At the r2SCAN meta-GGA level, Hf₃Sn₃N₈ (P6̄) shows an average electron effective mass of 0.32 m₀. According to GGA-PBEsol, AgCu₂Al₃O₆ (C2/m) has an average electron effective mass of 0.62 m₀. According to SevenNet-0 (machine-learned potential), Sr₂RuSnO₆ (I4/m) (remark: without LO-TO splitting) has a highest Γ-point phonon frequency of 707 1/cm. At the GGA-PBEsol level, In2GaAlSb4 (R3m) shows a compression modulus of 47 GPa.